DFT results

rev-vdW-DF2 run on Pb₃P₂As₄I₄ in P3m1 finished: unit-cell parameter a = 7.118 Å, lattice parameter c = 10.52 Å, theoretical density = 5.363 g/cm^3, mean NN distance = 2.558 Å
PBEsol run on monoclinic hafnia in P2₁/c finished: average distance from the Hf site to its 7 nearest neighbors = 2.139 Å
PBE run on HgVAl4Se8 in F-43m finished: density of states N(E) averaged over approximately EF ± 0.4 eV = 0.228 states/eV per atom, spin polarization near the Fermi level = 94.22 %, maximum site-projected spin moment = 3.058 μ_B
PBE+D3(BJ) run on Li₂N₃ in C2/m finished: density of states N(E) averaged over approximately EF ± 0.2 eV = 0.092 states/eV per atom
SevenNet-l3i5 (machine-learned potential) run on CuTiO2 in R-3m finished: volume = 11.7 Å^3/atom
PET-OMat-S (machine-learned potential) run on Fe₂CoPd₅ in P4/mmm (remark: without LO-TO splitting) finished: highest Γ-point phonon frequency = 221 1/cm
PET-OMat-S (machine-learned potential) run on TiW in P4/mmm finished: volume = 16.6 Å^3/atom
PBEsol run on Cu₂GaScO₄ in P3̄m1, strained +3.6% in shear between [112̄0] and [0001] finished: theoretical smallest direct gap = 1.529 eV